DFT results

PET-OMAD-S (machine-learned potential) run on Pd4Ag5 in I4/mmm finished: lowest optical phonon at the zone centre (negative if imaginary) = 109.2 cm⁻¹
SevenNet-l3i5 (machine-learned potential) run on AgAuAl2O4 in P-6m2 finished: lowest optical phonon at the zone centre (negative if imaginary) = 52.74 cm⁻¹
MACE-MPA-0 (machine-learned potential) run on Co4PtNi in Pmm2 finished: lowest optical phonon at the zone centre (negative if imaginary) = 82.39 cm⁻¹
rVV10 run on Hf2SnS5Se in Cm finished: lowest optical phonon at the zone centre (negative if imaginary) = 40.81 cm⁻¹